Simulation summary

formula	symmetry	system	functional	volume [Å³/atom]
rhombohedral Cd1 Pb1 S1 Se1	R3m	external pressure of 4 GPa	PET-OMat-S (machine-learned potential)	23.7